rev-vdW-DF2 run on HCOO adsorbed on Ru(0001) precovered with 0.6 cymene per nm², 1.59 nm² cell, cymene: p-cymene finished: closest O(ads)–Ru(surf) contact = 2.12 angstrom, O-C bond length of the adsorbed species = 1.27 angstrom, C-H bond length of the adsorbed species = 1.11 angstrom